First-principles data

Q: What does PBEsol ΔSCF on r2SCAN+rVV10 geometries give for a surface Hf atom (bonded to 6 O, and to F of the adsorbate; 1.6 Å below the adsorbate-free surface's top heavy atom) beside reacted WF6 (split into F5H2NW (with NH2 from the slab, on Hf and O) and F (on Hf)) on aminated m-HfO2(001) with 3.8 bridging NH2/nm² and 3.8 bridging OH/nm² (surface coverage 0.95 nm⁻²) (remark: its lab check passed, but had no case like this; the surface is metastable, as it has a lower form; other products may be lower; less sure for a transition metal in a compound)?
A: The Hf 4f7/2 binding energy shift relative to the substrate peak is 0.40 eV.